Calculated properties

α-Ga2O3 (R-3c) with Ta on 1.56% of the Ga sites (6.5×10²⁰ cm⁻³), periodic array of neutral dopants, at the undoped r2SCAN lattice, site symmetry 1, no spin-orbit coupling by DFT-r2SCAN (remark: not checked against measurements; another form is close in energy, and other methods may prefer it) => total spin moment per impurity 1.01 Bohr magnetons, site-projected magnetic moment of Ta 0.72 Bohr magnetons, magnetic moment on the ligands of Ta 0.03 Bohr magnetons
amorphous In-Ga-Zn oxide (In:Ga:Zn = 2:1:3), O atom (bonded to 1 In and 3 Zn at 1.93 to 2.48 Å), defect-free, quenched sample 6 by DFT-r2SCAN (remark: such values missed their lab check; a learned potential made the glass; the sign means little, as η is near 1) => ¹⁷O quadrupole coupling C_Q (eQV_zz/h) 2.56 MHz, EFG asymmetry parameter η 0.90
a shorted capacitor of tetragonal (P4mm) PbZr0.5Ti0.5O3 (001) between Co-ended CoAl(001) electrodes, 16 cation planes thick, ending in (Zr,Ti)O2 below and PbO above, ordered alloy, CsCl-type CoAl strained to fit the film, abrupt single-domain model, polarized toward the top interface, planes counted from the interface that the polarization points away from by r²SCAN+rVV10 (remark: not checked against measurements) => layer-resolved out-of-plane cation–anion polar shift (cation layer 7) 0.33 Å, layer-resolved out-of-plane cation–anion polar shift (cation layer 8) 0.44 Å, layer-resolved out-of-plane cation–anion polar shift (cation layer 9) 0.33 Å, layer-resolved out-of-plane cation–anion polar shift (cation layer 10) 0.44 Å, layer-resolved out-of-plane cation–anion polar shift (cation layer 11) 0.33 Å, layer-resolved out-of-plane cation–anion polar shift (cation layer 12) 0.43 Å
bare Ru(0001), band of the scissor of NH2 bonded to two Ru (one mode per cell) at the reacting site before the step NH2* → NH* + H* (earlier: NH2 is adsorbed alone), 1.0 nm² cell by r²SCAN+rVV10 (remark: not checked against measurements) => I_IR per cell (E ⊥ surface) 30 km/mol
cubic Y₂O₃, (Ca_Y–Si_Y) defect complex, most favourable atomic arrangement for each defect charge by DD-r²SCAN (remark: not checked against measurements) => V_rel (q = +1, E_F = VBM) -8.9 Å3, trace of the relaxation volume tensor for q = +1, E_F at the CBM -4.2 Å3
the reaction Ir(C2H4)2(acac)* → Ir(CH3C(O)CC(CH3)O)(C2H4)2* + H* on Ir(211) precovered with 2.2 B per nm², 1.82 nm² cell, acac: acetylacetonate by rev-vdW-DF2 (remark: this method missed its lab check on clean surfaces' barriers) => energy of the activated complex relative to the reactant in the gas phase -2.60 eV, ΔΔE_TS (covered − clean, each vs. gas phase) -0.24 eV
α-Al2O3 (R-3c), Hf on Al's site next to Zr on Al's site, charge 0, atom: Hf with 6 O at 2.06 to 2.15 Å and 1 Zr at 2.60 Å, part of the defect by DFT-r2SCAN => ground-state q_Bader(Hf) 2.13 e
HfO2 (Pca21), N on O's site, on the O site with 3 Hf neighbours at a mean 2.10 Å, net spin 1 μB at charge +4 and 0 μB at charge +3 by DFT-HSE06 (remark: it has rearranged away from the named sites; one charge is never the lowest (negative U); such barriers missed their lab check, and real ones can be far lower) => classical barrier for hole capture at charge state +3 (configuration-coordinate diagram) 0.04 eV, nonradiative hole capture barrier in the Marcus approximation, charge state +3 before capture 0.04 eV
3C-SiC (F-43m), Mn on Si's site, 3C polytype, charge -2, spin 5/2, about Td symmetry by DFT-HSE06 => total net spin on carbon atoms 0.32 electrons, total net spin on manganese atoms 4.30 electrons, total net spin on silicon atoms 0.38 electrons
InGaZnO₄ in a low-density amorphous state at 4.75 g/cm³, In atom (neighbours O at 2.09, 2.13, 2.18 and 2.24 Å; H at 1.79 Å; nearest metal Ga at 2.99 Å; 1.79 Å from the defect) at an O vacancy holding two H (charge 0; as two H on metals; the missing O was bonded to 2 In, 1 Ga and 1 Zn; nearest metals In at 2.0 Å, Ga at 2.3 Å, Zn at 2.6 Å, In at 2.6 Å and Zn at 3.5 Å) by r²SCAN ΔSCF (remark: not checked against measurements; a learned potential made the glass; includes a lasting rearrangement of the glass) => core-electron binding energy shift ΔCEBE of In 3d from the In mean in the defect-free film 0.31 eV
pristine monoclinic ZrO₂(001), surface O atom (bonded to H and 2 Zr; 0.1 Å below the adsorbate-free surface's top heavy atom) beside reacted MeOH (split into CH3O (on Zr) and H (on O)), at a coverage of 0.93/nm² by r²SCAN ΔSCF on r²SCAN+rVV10 geometries (remark: its lab check passed, but had no case like this; the surface is metastable, as it has a lower form; other products may be lower) => O 1s binding energy (referenced to the vacuum level of the adsorbate-free surface, calibrated to one measured line) 537.00 eV, O 1s core-level shift with respect to the substrate line 1.32 eV, initial-state component of the O 1s binding energy shift with respect to the substrate line 0.29 eV, final-state (screening) contribution to the O 1s binding energy shift from the substrate line 1.03 eV
gas-phase dissociation AsH2(hmds)⁺ → AsH2 + hmds⁺ (rearranged), hmds: bis(trimethylsilyl)amido by ωB97M-V//ωB97X-D3(BJ) (remark: not checked against measurements) => 0 K dissociation energy 0.68 eV